First-principles data

Q: What does PBEsol give for Mg2CdZnTe4 [Cm]?
A: The mean distance from Cd to its 4 nearest neighbours is 2.800 Å and the mean distance from Mg to its 4 nearest neighbours is 2.779 Å.

Q: What does r2SCAN give for CdHg₅S₂Se₂Te₂ [C2, monoclinic]?
A: The mean distance from Cd to its 4 nearest neighbours is 2.622 Å and the mean distance from Hg to its 4 nearest neighbours is 2.715 Å.